crystal, case, functional, remark, result
pristine monoclinic HfO2(-111), "surface Hf atom (bonded to 6 O, and to O of the adsorbate; 0.8 Å below the adsorbate-free surface's top heavy atom) beside adsorbed atomic O, surface concentration Γ = 0.76 nm⁻²", r2SCAN ΔSCF on r2SCAN+rVV10 geometries, "its lab check passed, but had no case like this; its calibration, in a metal, may not carry over; less sure for a transition metal in a compound", "Hf 4f7/2 BE (vs. E_vac of the adsorbate-free surface, one-point calibration to experiment) 21.48 eV"
"a-Si2N2O terminated by NH2 (1.7 nm⁻²), OH (3.4 nm⁻²) and NH (3.4 nm⁻²)", "Hf atom (bonded to 4 N, and to O of the surface) of intact adsorbed Hf(NMe2)4, surface concentration Γ = 0.85 nm⁻²", r2SCAN ΔSCF on r2SCAN+rVV10 geometries, "its lab check passed, but had no case like this; one small patch, and a learned potential made the glass; the surface is metastable, as it has a lower form; its calibration, in a metal, may not carry over; less sure for a transition metal in a compound", "Hf 4f7/2 BE (vs. E_vac of the adsorbate-free surface, one-point calibration to experiment) 20.27 eV"
H-capped Ge(111) with H bonded 1:1 to the top-layer Ge atoms, "Hf atom (in C6H18HfN3; bonded to 3 N, and to Ge of the surface) of the adsorbed product of the step Ge-H* + Hf(NMe2)4 → Ge-Hf(NMe2)3* + HNMe2, surface concentration Γ = 0.80 nm⁻²", PBEsol ΔSCF on r2SCAN+rVV10 geometries, "its lab check passed, but had no case like this; its calibration, in a metal, may not carry over; the product may have lower forms; less sure, as electrons probably drifted into a level that the hole pulls down; less sure for a transition metal in a compound", "Hf 4f7/2 BE (vs. E_vac of the adsorbate-free surface, one-point calibration to experiment) 19.95 eV"
"O-terminated TiN(111) (1 ML of O on the sites of the next N layer, with H on one third of the O atoms)", "Hf atom (in C8H27HfN4; bonded to 4 N, and to O of the surface) of reacted Hf(NMe2)4 (turned into C8H27HfN4 (with H3 from the slab, on O)), surface concentration Γ = 0.62 nm⁻²", PBEsol ΔSCF on r2SCAN+rVV10 geometries, "its lab check passed, but had no case like this; an idealized termination; its calibration, in a metal, may not carry over; other products may be lower; less sure for a transition metal in a compound", "Hf 4f7/2 core-level binding energy (CLBE, Fermi-level reference, aligned to one measured peak) 16.70 eV"
pristine (010) facet of β-phase Ga2O3, "Hf atom (bonded to 4 Cl, and to 2 O of the surface) of intact adsorbed HfCl4, surface concentration Γ = 0.73 nm⁻²", PBEsol ΔSCF on r2SCAN+rVV10 geometries, "its lab check passed, but had no case like this; the surface is metastable, as it has a lower form; its calibration, in a metal, may not carry over; at best metastable, as a reacted form is lower; a bond of the surface opens; less sure for a transition metal in a compound", "Hf 4f7/2 BE (vs. E_vac of the adsorbate-free surface, one-point calibration to experiment) 22.64 eV"
amorphous InGaZnO4 with a surface OH density of 6.9 nm⁻², "Hf atom (in C4H12HfN2; bonded to 2 N, and to 3 O of the surface) of the adsorbed product of the step O-H* + O-Hf(NMe2)3* → (O)2Hf(NMe2)2* + HNMe2 (earlier: Hf(NMe2)4 binds at O-H and loses NMe2 as HNMe2), surface concentration Γ = 0.86 nm⁻²", HSE06 ΔSCF on r2SCAN+rVV10 geometries, "its lab check passed, but had no case like this; one small patch, and a learned potential made the glass; the surface is metastable, as it has a lower form; its calibration, in a metal, may not carry over; the product may have lower forms; less sure for a transition metal in a compound", "Hf 4f7/2 BE (vs. E_vac of the adsorbate-free surface, one-point calibration to experiment) 20.11 eV"
bare W(110), "Hf atom (bonded to 3 N and C, and to 3 W of the surface) of intact adsorbed HfCp(NMe2)3, coverage 0.88 per nm²", PBEsol ΔSCF on r2SCAN+rVV10 geometries, "its lab check passed, but had no case like this; partly dissociated, with a bond stretched by over 18%; its calibration, in a metal, may not carry over; less sure for a transition metal in a compound", "Hf 4f7/2 core-level binding energy (CLBE, Fermi-level reference, aligned to one measured peak) 14.81 eV"